InAu3Ca4 (Pmm2); DFT (r2SCAN); cell volume per atom 26.4 Å³ per atom
LaMg2InGa (I4mm); DFT (r2SCAN); cell volume per atom 24.7 Å³ per atom
Li3Mn2Cr2O8 (P-1); r²SCAN+U; cell volume per atom 9.4 Å³ per atom
InScLi2S4 (P2/m); DFT (r2SCAN); cell volume per atom 18.4 Å³ per atom